Calculated properties

Crystal, Space group, Case, Functional, Remark, Result
baddeleyite-type HfO₂, -, "S–H complex (S_O–Hᵢ), on O bonded to 3 Hf at 2.08 Å on average, magnetization 0 μB per cell at charge +3 and 1 μB per cell at charge +2", HISS + one-dimensional multiphonon theory with HSE06 coupling, "it has rearranged away from the named sites; a lower electronic state was found; one charge is never the lowest (negative U); the host also self-traps holes; other routes probably dominate; the repulsion is overstated; such values missed their lab check badly, and real capture can be far faster", "hole capture cross-section σ_p at room temperature via direct multiphonon emission, defect charge q = +2 before capture 8.4e-22 cm²"
alpha-Al2O3, R-3c, "Si on Al's site, net spin 1 μB at charge 0 and 0 μB at charge -1, in a metastable form at charge -1", HSE06 + one-dimensional multiphonon theory, "one charge is never the lowest (negative U); near or past the s-wave limit, so it only shows fast capture; such values missed their lab check badly, and real capture can be far faster", "direct MPE electron capture cross section at room temperature (initial charge 0) 6.4e-14 cm²; direct MPE electron capture cross section at 150 K (initial charge 0) 9e-14 cm²; direct MPE electron capture cross section at 450 K (initial charge 0) 5.1e-14 cm²; direct multiphonon electron capture coefficient at room temperature for the defect in charge state 0 1.2e-06 cm³/s; activation energy of the electron capture cross-section near 300 K, charge state 0 -0.01 eV"
monoclinic InGaZnO₄ (indium gallium zinc oxide), P2/m, "N–Sn complex (NO–SnIn), in the cation-ordered cell, at the In site with 6 O nearest neighbours (average bond 2.19 Å) and the O site with 3 In and 1 Zn nearest neighbours (average bond 2.12 Å), spin moment 2 μB for charge +2 and 1 μB for charge +1, with the charge-+1 state metastable", HSE06 + one-dimensional multiphonon theory, "one charge is never the lowest (negative U); the pair isn't bound at some charges; from an extrapolated curve; other routes probably dominate; depends on where the coupling is taken; such values missed their lab check badly, and real capture can be far faster", "direct MPE electron capture cross section at room temperature (initial charge +2) 6.6e-21 cm²; direct MPE electron capture cross section at 150 K (initial charge +2) 1.6e-22 cm²; direct MPE electron capture cross section at 450 K (initial charge +2) 1.2e-19 cm²; direct multiphonon electron capture coefficient at room temperature for the defect in charge state +2 1.5e-13 cm³/s; activation energy of the electron capture cross-section near 300 K, charge state +2 0.18 eV"
zinc-blende GaAs, -, "substitutional Fe impurity at the Ga site (FeGa), M_tot = 5 μ_B at q = 0, M_tot = 4 μ_B at q = -1", HISS + one-dimensional multiphonon theory with HSE06 coupling, "other routes probably dominate; such values missed their lab check badly, and real capture can be far faster", "hole capture cross-section σ_p at room temperature via direct multiphonon emission, defect charge q = -1 before capture 1.7e-15 cm²"
β-Si₃N₄, P6₃/m, "C–C complex (CSi–CSi), M_tot = 1 μ_B at q = -1, M_tot = 0 μ_B at q = -2, metastable state at q = -2", r2SCAN + one-dimensional multiphonon theory with HSE06 coupling, "one charge is never the lowest (negative U); from an extrapolated curve; other routes probably dominate; such values missed their lab check badly, and real capture can be far faster", "hole capture cross-section σ_p at room temperature via direct multiphonon emission, defect charge q = -2 before capture 1.2e-24 cm²"
4H-SiC, -, "Ti–H complex (Ti_Si–Hᵢ), at the k site of the Si sublattice, magnetization 1 μB (charge state 0) and 0 μB (charge state -1), metastable geometry in charge state 0", DD-r2SCAN + one-dimensional multiphonon theory with HSE06 coupling, "one charge is never the lowest (negative U); such values missed their lab check badly, and real capture can be far faster", "hole capture cross-section σ_p at room temperature via direct multiphonon emission, defect charge q = -1 before capture 6.8e-15 cm²"
ordered Hf₀.₅Zr₀.₅O₂, Pc, "Ta–H complex (Ta_Hf–Hᵢ), M_tot = 1 μ_B at q = +1, M_tot = 0 μ_B at q = 0, metastable state at q = +1", r2SCAN + one-dimensional multiphonon theory with HSE06 coupling, "one charge is never the lowest (negative U); one vibration describes it poorly; from an extrapolated curve; other routes probably dominate; such values missed their lab check badly, and real capture can be far faster", direct MPE electron capture cross section at room temperature (initial charge +1) 2.1e-15 cm²
bixbyite In₂O₃, -, "substitutional Y impurity at the In site (YIn), on In bonded to 6 O at 2.19 Å on average, magnetization 1 μB per cell at charge +1 and 0 μB per cell at charge 0", HSE06 + one-dimensional multiphonon theory, "other routes probably dominate; such values missed their lab check badly, and real capture can be far faster", "direct MPE electron capture cross section at room temperature (initial charge +1) 7.7e-21 cm²; direct MPE electron capture cross section at 150 K (initial charge +1) 2e-21 cm²; direct MPE electron capture cross section at 450 K (initial charge +1) 1.6e-20 cm²; direct multiphonon electron capture coefficient at room temperature for the defect in charge state +1 1.9e-13 cm³/s; activation energy of the electron capture cross-section near 300 K, charge state +1 0.05 eV"
c-Si, -, "Pt–O complex (Pt_Si–Oᵢ), M_tot = 1 μ_B at q = +1, M_tot = 0 μ_B at q = 0", HISS + one-dimensional multiphonon theory with HSE06 coupling, "from an extrapolated curve; such values missed their lab check badly, and real capture can be far faster", "hole capture cross-section σ_p at room temperature via direct multiphonon emission, defect charge q = 0 before capture 5.1e-14 cm²"
monoclinic Ga₂O₃, -, "Al–vacancy complex (AlGa–VO), mean bond lengths 2.00 Å to the 6 O neighbours of the Ga site and 2.01 Å to the 4 Ga neighbours of the O site, net magnetization 0 μB at charge +2 and 1 μB at charge +1, metastable configuration of charge +1", r2SCAN + one-dimensional multiphonon theory with HSE06 coupling, "one charge is never the lowest (negative U); it has rearranged away from the named sites; the pair isn't bound at some charges; from an extrapolated curve; near or past the s-wave limit, so it only shows fast capture; such values missed their lab check badly, and real capture can be far faster", direct MPE electron capture cross section at room temperature (initial charge +2) 5.5e-14 cm²